Simulation summary

| Crystal | Symmetry | System | Functional | Result |
|---|---|---|---|---|
| W2MoCoB3(1 3 0) surface | Cmcm, No. 63 | top layer 2 B, then W2B | DFT (r2SCAN) | perpendicular relaxation of the outermost boron atoms away from the slab's central plane -0.04 Å |
| Ag2GeS3 | Cc | (010) surface, ending in S over GeS | DFT (r2SCAN) | perpendicular relaxation of the outermost sulfur atoms away from the slab's central plane 0.18 Å |
| Sc4AsSe4(1 0 1) surface | I4/m, No. 87 | top layer Se, then Sc | DFT (r2SCAN) | perpendicular relaxation of the outermost selenium atoms away from the slab's central plane 0.00 Å |
| Sr4Nb2O9 | P63/m | (0001) surface, ending in half a plane of Sr over 3 O | DFT (r2SCAN) | perpendicular relaxation of the outermost strontium atoms away from the slab's central plane -0.29 Å |
| Sc7Te | Cmcm | (001) surface, ending in half a plane of ScTe over Sc | DFT (r2SCAN) | perpendicular relaxation of the outermost scandium atoms away from the slab's central plane -0.45 Å; perpendicular relaxation of the outermost tellurium atoms away from the slab's central plane 0.03 Å |
| CuC4N2H4Cl2 | C2/m | (001) surface, ending in Cl over 2 H | r2SCAN+rVV10 | perpendicular relaxation of the outermost chlorine atoms away from the slab's central plane -0.03 Å |
| L12 LuAl3(1 1 0) surface | - | top layer half a plane of Al, then LuAl | DFT (r2SCAN) | perpendicular relaxation of the outermost aluminum atoms away from the slab's central plane -0.17 Å |
| Ba5P4 | Pnma | (010) surface, ending in P over 2 Ba | r2SCAN+rVV10 | perpendicular relaxation of the outermost phosphorus atoms away from the slab's central plane -0.20 Å |
| La2HfVN5 | Cmc21 | (100) surface, ending in La2HfVN5 over La2HfVN5 | DFT (r2SCAN) | perpendicular relaxation of the outermost lanthanum atoms away from the slab's central plane -0.12 Å; perpendicular relaxation of the outermost hafnium atoms away from the slab's central plane -0.31 Å; perpendicular relaxation of the outermost vanadium atoms away from the slab's central plane -0.03 Å |
| manganese fluorosilicate (MnSiF6) | R-3, No. 148 | (0001) face, top layer half a plane of Mn, then 3 F | r2SCAN+U | perpendicular relaxation of the outermost manganese atoms away from the slab's central plane -1.80 Å |
| BaPtAs2(0 0 1) surface | Cmcm, No. 63 | top layer BaPtAs2, then BaPtAs2 | DFT (r2SCAN) | perpendicular relaxation of the outermost barium atoms away from the slab's central plane 0.07 Å; perpendicular relaxation of the outermost platinum atoms away from the slab's central plane -0.27 Å |
| rubidium fluorosulfite (RbSO2F) | P21/m, No. 11 | (1 0 -1) face, top layer S, then 2 O | DFT (r2SCAN) | perpendicular relaxation of the outermost sulfur atoms away from the slab's central plane 0.00 Å |
| SBN50 (BaSrNb4O12) | P4/mmm, No. 123 | (0 0 1) face, top layer half a plane of SrO2, then Nb2O4 | DFT (r2SCAN) | perpendicular relaxation of the outermost strontium atoms away from the slab's central plane -0.11 Å; perpendicular relaxation of the outermost oxygen atoms away from the slab's central plane 0.07 Å |
| monoclinic Pt3Si(1 1 0) surface | - | top layer Pt2Si, then Pt | DFT (r2SCAN) | perpendicular relaxation of the outermost platinum atoms away from the slab's central plane -0.12 Å; perpendicular relaxation of the outermost silicon atoms away from the slab's central plane -0.09 Å |
| tetragonal yttrium oxyfluoride(1 0 0) surface | P4/nmm, No. 129 | top layer half a plane of YOF, then YOF | DFT (r2SCAN) | perpendicular relaxation of the outermost oxygen atoms away from the slab's central plane -0.06 Å; perpendicular relaxation of the outermost yttrium atoms away from the slab's central plane -0.25 Å; perpendicular relaxation of the outermost fluorine atoms away from the slab's central plane -0.10 Å |
| BaAg2O2(1 0 1) surface | I41/amd, No. 141 | top layer half a plane of Ag, then BaO | DFT (r2SCAN) | perpendicular relaxation of the outermost silver atoms away from the slab's central plane -0.70 Å |